Q: What does r²SCAN give for orthorhombic ordered K0.5Na0.5MnFeAs2 (space group Cmm2, no. 35) (remark: doubtful: it includes the strain energy of another functional's geometry)?
A: The KMnFeAs2–NaMnFeAs2 mixing energy (Cmme endmembers as reference) is 9.989 meV/atom.